Calculated properties

| Crystal | Case | Theory | Remark | Log10 of the uptake rate on oxidised TiN over that on SiO2 (250 °C) | Log10 of the uptake rate on oxidised TiN over that on SiO2 (400 °C) | Log10 of the uptake rate on oxidised TiN over that on SiO2 (550 °C) |
|---|---|---|---|---|---|---|
| TiN(111) having a complete layer of O at the next N positions with H on one O in three, as against amorphous SiO2 with 4.1 OH/nm² | initial uptake of MoCl5 after the inhibitor butylphosphonic acid (100 Pa; a full layer wherever it stays), at 10 Pa precursor | transition-state theory on r2SCAN+rVV10 (no better than guessing on published processes) | this method missed its lab check on sticking probabilities; first steps on ideal surfaces, not a film's selectivity; one patch of a glass that a learned potential made; the slab has a lower form; this approach missed its lab check on selectivity; uptake on SiO2 is rough; uptake on oxidised TiN is rough | 4.6 | 4.6 | 4.5 |